Computed values

DFT-PBE predicts that rhombohedral ordered In<sub>0.5</sub>Al<sub>0.5</sub>P<sub>0.5</sub>Sb<sub>0.5</sub> (space group R3m) has a cell length a of 4.314 Å, a unit cell dimension c of 21.00 Å, a density ρ of 4.334 g cm⁻³, a mean nearest-neighbour (NN) spacing of 2.510 Å and a mean Sb–neighbor distance (4 nearest neighbors) of 2.712 Å.

DFT (LDA) predicts that monoclinic GeSi<sub>10</sub>Sn (space group Cm) has an average volume per atom of 21.2 Å^3/atom.

MS2 gives As substituting for Si (site 2 of 2) in Ge5Si (space group P3m1) (1 in 6) (remark: doubtful: it includes the strain energy of another functional's geometry) a substitutional energy of 0.45 eV.

PET-OMat-S (machine-learned potential) gives monoclinic Co<sub>2</sub>FePt<sub>3</sub> (space group C2/m) a bulk modulus of 143 GPa.